crystal	system	method	remark	result
silanol-terminated SiO2(101) in the α-cristobalite structure, α_OH = 4.9 OH/nm² (single silanols only)	reaction O-Fe(iPr-amd)* + NH3 → O-Fe(NH2)* + HiPr-amd (co-reactant's ligand exchange; following O-H* + Fe(iPr-amd)2 → O-Fe(iPr-amd)* + HiPr-amd; the grafted Fe is bonded to one O and one OH of the surface; iPr-amd = N,N'-diisopropylacetamidinato), cell cross-section 1.63 nm² parallel to the surface	transition-state theory on RPBE//r2SCAN+rVV10	r2SCAN+rVV10 missed its lab check on barriers	decadic logarithm of the rate per available site in 1/s, from the gas phase over the barrier, at 1 Torr and 100 °C -0.2; decadic logarithm of the rate per available site in 1/s, from the gas phase over the barrier, at 1 Torr and 200 °C 0.2; decadic logarithm of the rate per available site in 1/s, from the gas phase over the barrier, at 1 Torr and 300 °C 0.6; decadic logarithm of the rate per available site in 1/s, from the gas phase over the barrier, at 1 Torr and 400 °C 0.8; log10 of the rate constant in s⁻¹ from the adsorbed state at 100 °C 4.7; log10 of the rate constant in s⁻¹ from the adsorbed state at 200 °C 6.3
Si(111) surface with each topmost Si atom capped by a single CH3	etch step (*Si)3Si(CH3) + HCl(g) → (*Si)3SiCl + CH4(g) (HCl replacing CH3), computational cell spanning 1.15 nm² in the surface plane	transition-state theory on HSE06-D3(BJ)//r2SCAN+rVV10	r2SCAN+rVV10 missed its lab check on barriers; a lower path may exist	log base 10 of the number of barrier crossings per second per open site from the gas at 25 °C and 1 Torr -32.4; log base 10 of the number of barrier crossings per second per open site from the gas at 250 °C and 1 Torr -16.9; log base 10 of the number of barrier crossings per second per open site from the gas at 600 °C and 1 Torr -8.6; log10 of the rate constant in s⁻¹ for reaction from the adsorbed state at 25 °C -25.8
Ge(111), with one Br on each top Ge atom	etch step (*Ge)3GeBr + H2O(g) → (*Ge)3Ge(OH) + HBr(g) (H2O replacing Br), 1.25 nm² cell	transition-state theory on RPBE//r2SCAN+rVV10	r2SCAN+rVV10 missed its lab check on barriers	log10 of the rate in s⁻¹ at which a free site reacts over the barrier with the gas at 1 Torr, 25 °C -29.3; log10 of the rate in s⁻¹ at which a free site reacts over the barrier with the gas at 1 Torr, 250 °C -16.2; log10 of the rate in s⁻¹ at which a free site reacts over the barrier with the gas at 1 Torr, 600 °C -9.2
amorphous Si3N4 with 4.3 F and 4.3 NH per nm²	etch step (*N)2(*NH)SiF + H2O(g) → (*N)(*NH)SiF(OH) + *NH (H2O breaking the Si-N back bond (to *N)), at the Si that starts bonded to F at 1.59, N at 1.69, N at 1.80 and N at 1.84 Å, whose 1.84 Å bond breaks, 1.16 nm² cell	transition-state theory on rev-vdW-DF2//r2SCAN+rVV10	r2SCAN+rVV10 missed its lab check on barriers; its edge-sharing tetrahedra may be unusually reactive; one patch of a glass that a learned potential made; one site of one small amorphous model; the surface is metastable, as it has a lower form	log base 10 of the number of barrier crossings per second per open site from the gas at 25 °C and 1 Torr -11.3; log base 10 of the number of barrier crossings per second per open site from the gas at 250 °C and 1 Torr -5.8; log base 10 of the number of barrier crossings per second per open site from the gas at 600 °C and 1 Torr -2.7; log10 of the rate constant in s⁻¹ for reaction from the adsorbed state at 25 °C -9.6; log10 of the rate constant in s⁻¹ for reaction from the adsorbed state at 250 °C -0.3; log10 of the rate constant in s⁻¹ for reaction from the adsorbed state at 600 °C 4.6
clean GaAs(110)	reaction H2O(g) → OH* + H* (dissociative adsorption; OH goes to the Ga atom and H to the As atom) at two bonded surface atoms (bare Ga and bare As), 1.35 nm² cell	transition-state theory on rev-vdW-DF2//r2SCAN+rVV10	r2SCAN+rVV10 missed its lab check on barriers	decadic logarithm of the rate per available site in 1/s, from the gas phase over the barrier, at 1 Torr and 400 °C -1.7; decadic logarithm of the rate per available site in 1/s, from the gas phase over the barrier, at 1 Torr and 550 °C -0.9; decadic logarithm of the rate per available site in 1/s, from the gas phase over the barrier, at 1 Torr and 700 °C -0.3; log10 of the rate constant in s⁻¹ from the adsorbed state at 400 °C 3.4; log10 of the rate constant in s⁻¹ from the adsorbed state at 550 °C 5.2; log10 of the rate constant in s⁻¹ from the adsorbed state at 700 °C 6.4
hydroxylated α-Al2O3(0001), with 15.3 bridging OH per nm²	reaction O-Si(SiCl3)Cl2* + H2O → O-Si(SiCl3)Cl(OH)* + HCl (co-reactant's ligand exchange; following O-H* + Si2Cl6 → O-Si(SiCl3)Cl2* + HCl; the grafted Si is bonded to one O and two OH of the surface; SiCl3 = trichlorosilyl), 1.37 nm² cell	transition-state theory on rev-vdW-DF2//r2SCAN+rVV10	r2SCAN+rVV10 missed its lab check on barriers; the products lie above the transition state; the saddle may be that of another motion	decadic logarithm of the rate of passage over the barrier (s⁻¹ per empty site) starting from gas at 1 Torr and 100 °C 5.1; decadic logarithm of the rate of passage over the barrier (s⁻¹ per empty site) starting from gas at 1 Torr and 200 °C 4.6; decadic logarithm of the rate of passage over the barrier (s⁻¹ per empty site) starting from gas at 1 Torr and 300 °C 4.2; decadic logarithm of the rate of passage over the barrier (s⁻¹ per empty site) starting from gas at 1 Torr and 400 °C 4.1; log10 of the rate constant (s⁻¹) for reaction from the adsorbed state at 100 °C 5.7; log10 of the rate constant (s⁻¹) for reaction from the adsorbed state at 200 °C 7.1